Compound	Symmetry	Functional	Remark	Result	lab value
Li₂Na₂B₂O₅	#63	Boltzmann equation in r2SCAN	-	coherence fraction κC/(κP + κC) at 300 K from r2SCAN BTE calculations 22.92 %; lattice thermal conductivity anisotropy ratio κ_max/κ_min at 300 K (BTE, r2SCAN) 1.86; lattice thermal conductivity along the least conductive direction at 300 K (BTE, r2SCAN) 2.05 W/(m·K); mean relative spectral width of the phonon modes at 300 K from Boltzmann transport theory at the r²SCAN level 5.98 %; orientationally averaged κ_lat at 300 K from r2SCAN 2.69 W/(m·K)	-
rock-salt calcium polonide	-	DD-RSH-CAM with spin-orbit coupling	-	calculated band-gap energy 1.55 eV	-
Ag₂S₃	#15	HSE06	-	V/N 26.9 Å^3/atom	-
V₂TiC₃	#164	r²SCAN	-	incompressibility 301 GPa	-
In₂Ti₅C₃	#166	anisotropic Eliashberg theory in r2SCAN	-	Tc within anisotropic Migdal-Eliashberg theory at the r2SCAN level 0.0 K	-
anti-K2NiF4-type Bi₂Ca₄O	-	ensemble Monte Carlo (on r2SCAN's valleys corrected by HSE06)	with imaginary phonons left out	electron ⟨v⟩ over the first 50 nm travelled at F = 300 kV/cm 1.27 10⁷ cm/s; electron drift velocity at 300 kV/cm 0.65 10⁷ cm/s	-
betaII-lithium zinc orthosilicate	-	r²SCAN	-	crystallographic density Dx 3.54 g/cm³; energy above the convex hull of competing phases -36 meV atom⁻¹; cohesive energy 5.08 eV per atom	-
BaZnOSe	Cmcm	DD-RSH-CAM with spin-orbit coupling	-	calculated band-gap energy 3.60 eV	-
NbTa₃Li₄O₁₂	#146	HSE06	-	formation enthalpy -2.77 eV per atom	-
Cr8O21	P-1	r2SCAN+U	-	incompressibility 29 GPa	-
Mg3In	P63/mmc	r²SCAN	-	V/N 22.1 Å^3/atom	-
Au2TeS	Cm	perturbation theory (r2SCAN)	-	clamped-ion permittivity ε∞ used for AMSET transport calculations 12.3	-
Zn₃Zr₃N	#227	r2SCAN, from the Fermi surface	-	average unscreened plasma frequency 1.92 eV	-
cristobalite-like GeSe2	I-42d	a calculation of effective masses (r2SCAN on HSE06+D3's structure, without spin-orbit coupling)	-	abs(Ec↑ − Ec↓) 0.00 eV; interband spacing to the next-higher band at the electron band edge 0.00 eV; minimum splitting between the top two valence bands near the VBM 0.22 eV; effective hole mass mh* along the direction of smallest mass 0.47 m₀; hole effective mass in the heaviest direction 0.83 m₀; energy separation between the VBM and the opposite-spin valence band edge 0.00 eV	-
Co2GeAs	P21/c	PBEsol	-	incompressibility 182 GPa	-
α-germanium(II) selenide	#62	HSE06, on the structure from r2SCAN+rVV10, of the electrons alone, at long wavelengths	-	optical birefringence from the HSE06 hybrid functional 0.202; n_HSE06 3.503	refractive index 4.25 (at 589 nm)